Simulation summary

amorphous InGaZnO_x (In/Ga/Zn molar ratio 4/1/1), O atom (bonded to 2 In and 2 Ga; 3.54 Å from the defect) at interstitial H (charge +1; as a hydroxyl; nearest metals Ga at 2.4 Å, In at 2.6 Å, In at 2.6 Å, In at 2.9 Å and Ga at 3.2 Å); HSE06 on r2SCAN geometries (remark: such values missed their lab check; a learned potential made the glass); ¹⁷O quadrupole coupling C_Q (eQV_zz/h) 3.24 MHz
amorphous-phase InGaZnO$_4$, O atom (bonded to 1 In and 3 Zn at 1.97 to 2.09 Å), defect-free, quenched sample 1; LAK on r2SCAN geometries (remark: such values missed their lab check; a learned potential made the glass; the sign means little, as η is near 1); ¹⁷O quadrupole coupling C_Q (eQV_zz/h) 2.01 MHz
amorphous InZnO_x (In/Zn = 2/1), O atom (bonded to 2 In and 2 Zn at 2.03 to 2.10 Å), defect-free, quenched sample 1; r2SCAN with semicore states (remark: such values missed their lab check; a learned potential made the glass); ¹⁷O quadrupole coupling C_Q (eQV_zz/h) 2.70 MHz
amorphous InGaZnO_x (In/Ga/Zn molar ratio 1/2/1), O atom (bonded to 2 In, 1 Ga and 1 Zn at 1.99 to 2.22 Å), defect-free, quenched sample 4; LAK on r2SCAN geometries (remark: such values missed their lab check; a learned potential made the glass); ¹⁷O quadrupole coupling C_Q (eQV_zz/h) -1.79 MHz
amorphous InGaZnO_x (In/Ga/Zn molar ratio 2/1/1), O atom (bonded to 3 In and 1 Ga; 2.86 Å from the defect) at an O vacancy (charge 0; the missing O was bonded to 1 In, 1 Ga and 1 Zn; nearest metals Ga at 1.5 Å, In at 1.9 Å, Zn at 2.5 Å, Ga at 3.4 Å and Zn at 3.5 Å); LAK on r2SCAN geometries (remark: such values missed their lab check; a learned potential made the glass); ¹⁷O quadrupole coupling C_Q (eQV_zz/h) 1.98 MHz
amorphous In-Ga-Zn oxide (In:Ga:Zn = 3:1:2), O atom (bonded to 2 In, 1 Ga and 1 Zn at 1.98 to 2.26 Å), defect-free, quenched sample 6; LAK on r2SCAN geometries (remark: such values missed their lab check; a learned potential made the glass; the sign means little, as η is near 1); ¹⁷O quadrupole coupling C_Q (eQV_zz/h) -0.99 MHz
amorphous GaZnO_x (Ga/Zn = 5/1), O atom (bonded to 2 Ga and 1 Zn at 1.84 to 1.96 Å), defect-free, quenched sample 2; HSE06 on r2SCAN geometries (remark: such values missed their lab check; a learned potential made the glass); ¹⁷O quadrupole coupling C_Q (eQV_zz/h) 5.22 MHz
amorphous In-Zn oxide (In:Zn = 5:1), O atom (bonded to 3 In; 2.88 Å from the defect) at an O vacancy (charge +2; the missing O was bonded to 2 In and 1 Zn; nearest metals In at 1.9 Å, Zn at 2.0 Å, In at 2.2 Å, In at 3.0 Å and In at 3.2 Å); LAK on r2SCAN geometries (remark: such values missed their lab check; a learned potential made the glass; the structure isn't a minimum in HSE06); ¹⁷O quadrupole coupling C_Q (eQV_zz/h) 4.35 MHz
amorphous InGaZnO_x (In/Ga/Zn molar ratio 4/2/3), O atom (bonded to 1 Ga and 3 Zn at 1.93 to 2.09 Å), defect-free, quenched sample 1; r2SCAN (remark: such values missed their lab check; a learned potential made the glass); ¹⁷O quadrupole coupling C_Q (eQV_zz/h) 4.33 MHz; quadrupolar asymmetry parameter η$_Q$ 0.75
amorphous GaZnO_x (Ga/Zn = 2/1), O atom (bonded to 2 Ga and 1 Zn; 3.57 Å from the defect) at interstitial H (charge -1; as a hydroxyl; nearest metals Ga at 2.5 Å, Ga at 2.5 Å, Zn at 2.6 Å, Zn at 2.7 Å and Ga at 3.1 Å); HSE06 on r2SCAN geometries (remark: such values missed their lab check; a learned potential made the glass; metals trap two of the electrons, and in HSE06 such forms are almost never as stable as charge +1; includes a lasting rearrangement of the glass); ¹⁷O quadrupole coupling C_Q (eQV_zz/h) 4.89 MHz
amorphous InGaZnO_x (In/Ga/Zn molar ratio 1/1/2), O atom (bonded to 1 In, 1 Ga and 2 Zn; 3.37 Å from the defect) at interstitial H (charge -1; as a hydroxyl; nearest metals In at 2.5 Å, In at 2.6 Å, In at 2.8 Å, Zn at 2.8 Å and Ga at 3.0 Å); HSE06 on r2SCAN geometries (remark: such values missed their lab check; a learned potential made the glass; metals trap two of the electrons, and in HSE06 such forms are almost never as stable as charge +1; includes a lasting rearrangement of the glass); ¹⁷O quadrupole coupling C_Q (eQV_zz/h) 3.56 MHz
amorphous InGaZnO_x (In/Ga/Zn molar ratio 1/3/2), O atom (bonded to 1 In and 3 Zn; 3.73 Å from the defect) at an O vacancy holding two H (charge +2; as one H on metal and a hydroxyl; the missing O was bonded to 2 Ga and 1 Zn; nearest metals Ga at 1.7 Å, Zn at 1.9 Å, Ga at 2.5 Å, Ga at 3.1 Å and In at 3.5 Å); HSE06 on r2SCAN geometries (remark: such values missed their lab check; a learned potential made the glass); ¹⁷O quadrupole coupling C_Q (eQV_zz/h) 2.57 MHz
amorphous InGaZnO_x (In/Ga/Zn molar ratio 1/1/4), O atom (bonded to 2 In and 1 Zn; 3.16 Å from the defect) at an O vacancy (charge 0; the missing O was bonded to 4 Zn; nearest metals Zn at 1.7 Å, Zn at 1.8 Å, Zn at 2.0 Å, Zn at 2.1 Å and Zn at 2.8 Å); HSE06 on r2SCAN geometries (remark: such values missed their lab check; a learned potential made the glass); ¹⁷O quadrupole coupling C_Q (eQV_zz/h) 3.64 MHz
amorphous InGaZnO_x (In/Ga/Zn molar ratio 1/3/6), O atom (neighbours Ga at 1.86 Å (which has 4 O), Ga at 1.86 Å (4 O), Zn at 2.06 Å (4 O); 2.3 Å from the defect) at an O vacancy (charge +2; the missing O was bonded to 1 In, 1 Ga and 1 Zn; nearest metals Ga at 2.3 Å, Zn at 2.4 Å, In at 2.5 Å, Ga at 2.7 Å and Zn at 3.2 Å); r2SCAN (remark: such values missed their lab check; a learned potential made the glass); ¹⁷O quadrupole coupling C_Q (eQV_zz/h) -4.00 MHz; quadrupolar asymmetry parameter η$_Q$ 0.66
amorphous InGaO_x (In/Ga = 3/1), O atom (bonded to 1 In and 2 Ga at 1.86 to 2.25 Å), defect-free, quenched sample 2; r2SCAN with semicore states (remark: such values missed their lab check; a learned potential made the glass); ¹⁷O quadrupole coupling C_Q (eQV_zz/h) 4.19 MHz
amorphous InGaZnO_x (In/Ga/Zn molar ratio 5/1/6), O atom (bonded to 1 In and 3 Zn; 3.35 Å from the defect) at an O vacancy (charge +2; the missing O was bonded to 2 In and 1 Ga; nearest metals In at 2.2 Å, Ga at 2.5 Å, Zn at 3.2 Å, Zn at 3.3 Å and In at 3.3 Å); LAK on r2SCAN geometries (remark: such values missed their lab check; a learned potential made the glass; includes a lasting rearrangement of the glass); ¹⁷O quadrupole coupling C_Q (eQV_zz/h) 3.24 MHz
amorphous InZnO_x (In/Zn = 1/5), O atom (bonded to 1 In and 3 Zn; 3.03 Å from the defect) at an O vacancy holding one H (charge -1; as H on metal; the missing O was bonded to 3 In; nearest metals In at 2.1 Å, In at 2.1 Å, In at 2.3 Å, In at 3.5 Å and Zn at 3.5 Å); r2SCAN (remark: such values missed their lab check; a learned potential made the glass; it may ionize in a larger cell; metals trap two of the electrons, and in HSE06 such forms are almost never as stable as charge +1; the sign means little, as η is near 1); ¹⁷O quadrupole coupling C_Q (eQV_zz/h) -1.36 MHz; quadrupolar asymmetry parameter η$_Q$ 0.94
amorphous-phase In$_2$O$_3$, O atom (bonded to 4 In; 3.48 Å from the defect) at an O vacancy holding one H (charge +1; as H on metal; the missing O was bonded to 4 In; nearest metals In at 1.8 Å, In at 2.6 Å, In at 2.6 Å, In at 3.6 Å and In at 3.6 Å); r2SCAN (remark: such values missed their lab check; a learned potential made the glass; includes a lasting rearrangement of the glass); ¹⁷O quadrupole coupling C_Q (eQV_zz/h) 2.61 MHz; quadrupolar asymmetry parameter η$_Q$ 0.60
amorphous InZnO_x (In/Zn = 1/3), O atom (bonded to 2 In and 2 Zn; 3.47 Å from the defect) at an O vacancy holding one H (charge +1; as H on metal; the missing O was bonded to 1 In and 3 Zn; nearest metals Zn at 1.7 Å, In at 2.1 Å, Zn at 2.2 Å, Zn at 2.5 Å and Zn at 3.1 Å); r2SCAN (remark: such values missed their lab check; a learned potential made the glass); ¹⁷O quadrupole coupling C_Q (eQV_zz/h) -1.97 MHz; quadrupolar asymmetry parameter η$_Q$ 0.59
amorphous In-Ga-Zn oxide (In:Ga:Zn = 2:2:1), O atom (bonded to 1 In and 3 Ga at 1.86 to 2.29 Å), defect-free, quenched sample 1; HSE06 on r2SCAN geometries (remark: such values missed their lab check; a learned potential made the glass); ¹⁷O quadrupole coupling C_Q (eQV_zz/h) -1.74 MHz
amorphous InGaZnO_x (In/Ga/Zn molar ratio 2/1/2), O atom (bonded to 1 In and 2 Ga; 2.43 Å from the defect) at interstitial H (charge -1; as H on metal; nearest metals In at 1.8 Å, In at 2.0 Å, In at 3.0 Å, Ga at 3.0 Å and Zn at 3.2 Å); r2SCAN (remark: such values missed their lab check; a learned potential made the glass; usually not the lowest form at this charge); ¹⁷O quadrupole coupling C_Q (eQV_zz/h) -3.30 MHz; quadrupolar asymmetry parameter η$_Q$ 0.68
amorphous InGaZnO_x (In/Ga/Zn molar ratio 10/1/1), O atom (neighbours Zn at 1.99 Å (which has 4 O), In at 2.17 Å (5 O), In at 2.28 Å (6 O), In at 2.38 Å (6 O); 2.6 Å from the defect) at an O vacancy (charge +2; the missing O was bonded to 3 In; nearest metals In at 2.4 Å, In at 2.6 Å, In at 2.9 Å, In at 2.9 Å and Zn at 3.2 Å); HSE06 on r2SCAN geometries (remark: such values missed their lab check; a learned potential made the glass); ¹⁷O quadrupole coupling C_Q (eQV_zz/h) 2.62 MHz; quadrupolar asymmetry parameter η$_Q$ 0.63
amorphous In-Zn oxide (In:Zn = 1:1), O atom (bonded to 4 In at 2.13 to 2.43 Å), defect-free, quenched sample 4; r2SCAN with semicore states (remark: such values missed their lab check; a learned potential made the glass); ¹⁷O quadrupole coupling C_Q (eQV_zz/h) -2.58 MHz